- MgTe (magnesium telluride) in F-43m: Boltzmann equation in r2SCAN highest-to-lowest directional ratio of lattice thermal conductivity κl at 300 K obtained by solving the BTE with r2SCAN force constants 1.00, r2SCAN BTE phonon thermal conductivity κph in the direction of poorest heat conduction at 300 K 18.13 W/mK, r2SCAN average phonon linewidth-to-frequency ratio at 300 K 0.8 %, isotropic average of the lattice thermal conductivity tensor at 300 K (Boltzmann transport, r2SCAN meta-GGA) 18.13 W/mK